Computed values

Formula & Theory & Remark & Result \\
\hline
amorphous Si61Al15Mg13B11 oxynitride with 46% N & r2SCAN+rVV10 & a learned potential made the glass & c$_v$ (harmonic, 100 K) 0.220 J/(g K); c$_v$ (harmonic, 150 K) 0.382 J/(g K); c$_v$ (harmonic, 200 K) 0.525 J/(g K); c$_v$ (harmonic, 250 K) 0.648 J/(g K); c$_v$ (harmonic, 300 K) 0.751 J/(g K); c$_v$ (harmonic, 400 K) 0.904 J/(g K) \\
amorphous Zn64Sn31Ga5 oxide & r2SCAN+rVV10 & a learned potential made the glass & optical relative permittivity ε$_{opt}$ 4.27; static permittivity ε$_s$ 14.3 \\